Computed values

1. cubic In2N4W (Fd-3m): r2SCAN+rVV10 mass per unit volume 8.74 g/cc, ΔE vs. competing phases 86 meV/atom, energy of cohesion 4.92 eV per atom
2. β-Mg3As2 (P-3m1), start: r²SCAN, carriers: holes: G₀W₀@r2SCAN, with spin-orbit coupling where it matters, averaged at 300 K avg. mh* at the G0W0 level 0.33 m_0
3. cubic BRu3Sc (Pm-3m): r2SCAN cell volume per atom 13.8 A^3/atom
4. orthorhombic IrRuSi (Pnma): HSE06 calculated Eg 0.00 eV